Computed values

We ran r2SCAN+rVV10 on cubic ordered Cd0.75Zn0.25S(110) [P-43m] and found that its CBM depth below vacuum (semi-local functional) is 4.62 eV and its E_vac − E_VBM (semilocal DFT) is 6.34 eV. We ran r2SCAN+rVV10 on rhombohedral ordered ZnSe0.8S0.2(01-120) [R3m] and found that its CBM depth below vacuum (semi-local functional) is 4.04 eV and its E_vac − E_VBM (semilocal DFT) is 5.94 eV. When rhombohedral Cr1 In3 O6(21-34) [R-3] is calculated with r2SCAN+U+rVV10, the CBM depth below vacuum (semi-local functional) is 3.90 eV and the E_vac − E_VBM (semilocal DFT) is 5.69 eV. We ran r2SCAN+rVV10 on orthorhombic ordered GeTe0.25S0.75(210) [Pmn2_1] and found that its CBM depth below vacuum (semi-local functional) is 4.06 eV and its E_vac − E_VBM (semilocal DFT) is 4.78 eV.